DFT results

Calculations on the (100) ScTaB₂ surface in Pmn2₁, #31 (6.3 Å film) with PET-OMat-S (machine-learned potential) yield a surface energy of 2.63 J m-2.

Calculations on the (100) NiFe surface in P4/nmm, #129 (3.7 Å film) with DFT-PBE yield a surface energy of 2.32 J m-2.

Calculations on the (101) PtCuAl₄ surface in P4/mmm, #123 (6.7 Å film) with EAM (force field) yield a surface energy of 0.61 J m-2.

Calculations on the (112̄0) MgCdZnO₃ surface in P3m1, #156 (10.0 Å film) with MACE-MPA-0 (machine-learned potential) yield a surface energy of 0.84 J m-2.

Calculations on the (110) zinc blende cadmium selenide surface in F4̄3m, #216 (6.6 Å film) with DFT-r2SCAN yield a surface energy of 0.39 J m-2.

Calculations on the (100) HInO₂ surface in Pmn2₁, #31 (16.7 Å film) with PBE+D4 (remark: doubtful: it includes the strain energy of another functional's geometry) yield a surface energy of 1.36 J m-2.

With DFT-PBEsol, we obtain for the (112̄0) RhCo surface in P6̄m2, #187 (3.9 Å film) a surface energy of 2.71 J m-2.

With DFT-PBE, we obtain for the (001) face-centered cubic palladium surface (7.8 Å film) a surface energy of 1.52 J m-2. When Pd (fcc, Fm-3m) is measured, the mean surface energy is 2.1 J/m².

Calculations on the (112̄0) GaAlAsSb surface in R3m, #160 (4.1 Å film) with DFT (LDA) yield a surface energy of 0.62 J m-2.

With PET-OMAD-S (machine-learned potential), we obtain for the (112̄0) Si₂CGe surface in P3m1, #156 (5.2 Å film) a surface energy of 0.83 J m-2.

With DFT-PBEsol, we obtain for the (110) B1 scandium phosphide surface (9.3 Å film) a surface energy of 1.75 J m-2.

With DFT-r2SCAN, we obtain for the (112̄0) KCaCO₃F surface in P6̄m2, #187 (12.9 Å film) (remark: doubtful: it includes the strain energy of another functional's geometry) a surface energy of 0.54 J m-2.

With DFT-PBE, we obtain for the (010) titanium orthosilicate surface in Cmmm, #65 (12.7 Å film) a surface energy of 0.84 J m-2.

Calculations on the (110) ordered Cs₀.₅Rb₀.₅Cl surface in P4/mmm, #123 (6.7 Å film) with DFT-PBEsol yield a surface energy of 0.10 J m-2.

Calculations on the (001) monoclinic lithium sulphate surface (8.0 Å film) with r²SCAN+D4 (remark: doubtful: it includes the strain energy of another functional's geometry) yield a surface energy of 0.37 J m-2.

With DFT-PBE, we obtain for the (111) fluorite cerium dioxide surface (6.3 Å film) a surface energy of 0.66 J m-2. Experiment gives CeO2 (Fm-3m) a mean surface energy of 0.86 J/m² (surface enthalpy, hydrated surface, averaged over facets, calorimetry on nanoparticles).